Calculated properties

In the lab, Na2TeO4 (phase not stated) shows a formation enthalpy of -1270.7 kJ/mol, or -1.8814 eV/atom (298 K). When Na2TeO4 [Cmmm] is calculated with DFT-r2SCAN, the formation energy is -1.51 eV per atom.
When SnTaO3F [Cc] is calculated with DFT-r2SCAN, the formation energy is -2.65 eV per atom.
We ran DFT-r2SCAN on CrRuP4 [P2/m] and found that its formation energy is -0.53 eV per atom.
We ran DFT-r2SCAN on TiPd2Pt [I4/mmm] and found that its formation energy is -0.74 eV per atom.
When InTi4N3 [P63/mmc] is calculated with DFT-r2SCAN, the formation energy is -1.58 eV per atom.
We ran r2SCAN+rVV10 on Zn2PoO3Cl2 [Pna21] and found that its formation energy is -1.33 eV per atom.
When NaAs (P212121) is measured, the formation enthalpy is -96.2 kJ/mol (single crystal, 298.15 K). We ran DFT-r2SCAN on NaAs [P212121] and found that its formation energy is -0.51 eV per atom.
We ran DFT-r2SCAN on Li2Mg2In [I4/m] and found that its formation energy is -0.20 eV per atom.
When SrNiO2 [Cmcm] is calculated with DFT-r2SCAN, the formation energy is -2.04 eV per atom.
When SrPd2As2 [P4/mmm] is calculated with DFT-r2SCAN, the formation energy is -0.82 eV per atom.
We ran r2SCAN+rVV10 on Y2PI2 [P-3m1] and found that its formation energy is -1.77 eV per atom.
When Ga2SiAs2 [Imm2] is calculated with DFT-r2SCAN, the formation energy is -0.33 eV per atom.
When Sc2SnC MAX phase is calculated with DFT-r2SCAN, the formation energy is -0.79 eV per atom.
When Li2PdSn [Fm-3m] is calculated with DFT-r2SCAN, the formation energy is -0.44 eV per atom.
We ran DFT-r2SCAN on Na4WO5 [I4] and found that its formation energy is -2.15 eV per atom.
When LaCuGeH [P-3m1] is calculated with DFT-r2SCAN, the formation energy is -0.64 eV per atom.
We ran DFT-HSE06 on ZnPtTeO6 [P312] and found that its formation energy is -0.92 eV per atom.
We ran DFT-r2SCAN on calcium squarate [C2/m] and found that its formation energy is -1.23 eV per atom.
We ran r2SCAN+rVV10 on Rb6OSe2 [P-3m1] and found that its formation energy is -1.23 eV per atom.
When CdAlSbTe [R3m] is calculated with DFT-r2SCAN, the formation energy is -0.40 eV per atom.
When LiNbO2 [P63/mmc] is calculated with r2SCAN+rVV10, the formation energy is -2.65 eV per atom.
In experiments on ZnF2 (P42/mnm), the formation enthalpy is -764.4 kJ/mol, or -2.641 eV/atom (298 K, fluorine bomb calorimetry). We ran DFT-r2SCAN on zinc difluoride [I41/amd] and found that its formation energy is -2.55 eV per atom.
When C2H4O2N2 [P-1] is calculated with r2SCAN+D4, the formation energy is -0.63 eV per atom.
We ran DFT-r2SCAN on praseodymium trihydride [I4/mmm] and found that its formation energy is -0.61 eV per atom.